Calculated properties

BaPb3HF7 [Amm2] was studied in SevenNet-0 (machine-learned potential), where its shear modulus (Hill average) equals 19.06 GPa, its Young's modulus (Hill average) equals 51.10 GPa, its highest zone-centre vibration of the computed cell equals 850.6 cm⁻¹, its Poisson's ratio (Hill average) equals 0.341, its longitudinal speed of sound in a polycrystal equals 3.428 km/s and its transverse speed of sound in a polycrystal equals 1.684 km/s.